compound; space group; system; method; remark; result
InCrS₃; -; two-dimensional structure; HISS; -; IP 7.28 eV
Zn₂₅Fe₂Se₂₇; Imm2, orthorhombic; two dopants in close proximity; MACE-MPA-0 (machine-learned potential); doubtful: the cells may differ in a second way, such as a distortion that only some of them made, so their differences needn't come from the stated change; pair association energy (negative favors association) -0.006 eV
VP₂S₆; R3, rhombohedral; two-dimensional structure, 1-layer; rVV10; -; cleavage energy Ecl 0.35 J/m²
ZnIn₂Se₂S₂; Cmm2, orthorhombic; -; B1WC; -; theoretical electronic band gap 1.92 eV
OsSbTe; P21/c; (110) surface, 8.9 Å film; optB88-vdW; -; work function φ 4.69 eV
Ni₅GaBi; P4/mmm, tetragonal; germanium dopant on a bismuth site, 1 out of 4; r2SCAN+SOC; -; mean density of states in a window of roughly ±0.4 eV centred on EF 0.707 states/eV per atom
Fe₃Pt₂Pd; P4/mmm, tetragonal; -; MS-PBEl; -; magnetic moment 1.70 μB/atom
IrPt₃; Pm-3m, cubic; -; DFT (LDA); -; mean density of states in a window of roughly ±0.4 eV centred on EF 1.432 states/eV per atom